First-principles data

ωB97X-D3(BJ) predicts that the exchange reaction ZrCl4(g) + GeH4(g) → ZrHCl3(g) + GeH3Cl(g) has a Zr-H distance (new bond in the first product) of 1.82 Å, a Zr-H Mayer bond order (new bond in the first product) of 0.98, a Hirshfeld charge on the Zr in the first product of 0.64 e, a Ge-Cl distance (new bond in the second product) of 2.15 Å, a Ge-Cl Mayer bond order (new bond in the second product) of 1.01 and a Hirshfeld charge on the Ge in the second product of 0.33 e.